First-principles data

When TiCoIrAl [#47] (biaxially strained by +2% in the (010) plane) is calculated with r2SCAN (remark: doubtful), the DOS within ~0.2 eV of EF is 0.382 states/eV per atom.
When Mo2TiS6 [#12] (cell parameters taken from Hf2TiS6) is calculated with LDA, the DOS within ~0.2 eV of EF is 0.382 states/eV per atom.
When NaSbO3 [Pm-3m] is calculated with BLYP, the DOS within ~0.2 eV of EF is 0.166 states/eV per atom.
We ran PW91 on LiRu3Si2 [#191] and found that its DOS within ~0.2 eV of EF is 0.992 states/eV per atom, its degree of spin polarisation around EF is 0.74 % and its maximum local spin moment is 0.424 μ_B.
When ReCoSi2 [#4] is calculated with PBEsol, the DOS within ~0.2 eV of EF is 0.414 states/eV per atom.
When Mn3Fe5 [#35] is calculated with PBEsol, the DOS within ~0.2 eV of EF is 1.199 states/eV per atom, the degree of spin polarisation around EF is 44.78 % and the maximum local spin moment is 2.287 μ_B.
We ran PW91 on PdPtSbBi [#156] and found that its DOS within ~0.2 eV of EF is 0.554 states/eV per atom and its mean Fermi velocity ⟨vF⟩ is 7.021 10⁵ m/s.
We ran SCAN on Ti3Ni3GeSi2 [#189] (under 12 GPa) and found that its DOS within ~0.2 eV of EF is 0.527 states/eV per atom.